crystal, system, functional, calculated Eg [eV]
Cu₂Sn₃, "film, in (0001) orientation,, ~13 Å thick, outermost Sn replaced by Al", PBEsol, 0.00